When BaZrV2O8 (space group P-3m1) is calculated with DFT (PBEsol), the lowest zone-center optical phonon frequency (negative if imaginary) is -31.69 1/cm, the direction-averaged optical dielectric constant is 4.035, the n_avg (long-wavelength limit, mean over directions) is 2.009 and the signed birefringence (nε − nω) is -0.095.

When BaEu4Na (space group P4/mmm) is calculated with DFT (PBEsol), the lowest zone-center optical phonon frequency (negative if imaginary) is 28.37 1/cm.

When ZrPd2 (space group I4/mmm) (same cell size and shape as TiPd2) is calculated with WC, the lowest zone-center optical phonon frequency (negative if imaginary) is 181.6 1/cm.

When Rb5InC2O6F2 (space group Pm) is calculated with DFT (PBEsol), the lowest zone-center optical phonon frequency (negative if imaginary) is -85.20 1/cm, the direction-averaged optical dielectric constant is 2.746 and the n_avg (long-wavelength limit, mean over directions) is 1.657.

When WSi3O8 (space group Immm) is calculated with DFT (PBEsol), the lowest zone-center optical phonon frequency (negative if imaginary) is 201.5 1/cm.

When CaSnO3 (space group R-3) (-1% uniaxial strain along [11-20]) is calculated with DFT (r2SCAN), the lowest zone-center optical phonon frequency (negative if imaginary) is 157.8 1/cm.

When Mg2HgZnTe4 (space group Pmm2) ((100) plane strained biaxially by -0.8%) is calculated with DFT (r2SCAN), the lowest zone-center optical phonon frequency (negative if imaginary) is 25.37 1/cm, the direction-averaged optical dielectric constant is 7.050 and the n_avg (long-wavelength limit, mean over directions) is 2.655.

We ran DFT (r2SCAN) on HfZrSn (space group P4/nmm) and found that its lowest zone-center optical phonon frequency (negative if imaginary) is 78.26 1/cm.